At the r²SCAN level, Sc2Zr3S9 in No. 12 shows a heat of formation of -1.93 eV/atom.

According to r²SCAN, KCa2Ta3O10 in No. 11 (NSP calculation) has a heat of formation of -3.18 eV/atom.